Formula; Space group; Theory; Remark; K0 [GPa]
tetragonal ErGeS; P4/nmm; MACE-MPA-0 (machine-learned potential); -; 83
hexagonal MgV4AlC2; P-6m2; DFT-PBEsol; -; 148
orthorhombic HfTi2AlC4; Pmmm; DFT-PBEsol; -; 237
orthorhombic ordered Ta0.75Nb0.25W1.5Mo0.5; Immm; PET-OMat-S (machine-learned potential); -; 251
orthorhombic LaPd2Al; Pmmn; DFT-PBEsol; -; 86
tetragonal BaCa2Al; P4/mmm; hybrid DFT (HSE06); -; 18
Ta2WMoP4; P-6m2; DFT-PBEsol; -; 230
cubic PtIrSi; F-43m; DFT (LDA); -; 270
La4Ag3Zn; P4/mmm; hybrid DFT (HSE06); -; 50
Mn3Co; Pm-3m; DFT (r2SCAN); doubtful; 308
orthorhombic ordered Al0.8Ga0.2P0.8As0.2; Imm2; GFN1-xTB (tight binding); -; 69
Li4ZrS4; I-42m; DFT-PBEsol; -; 26
orthorhombic Nb3V2Cr; Cmmm; hybrid DFT (HSE06); -; 197
rhombohedral MgSc2HfO6; R-3; MACE-MPA-0 (machine-learned potential); -; 111
tetragonal TaZn2; I4/mmm; DFT-PBEsol; -; 147
MgLaCo2P2; P-3m1; PET-OMat-S (machine-learned potential); -; 112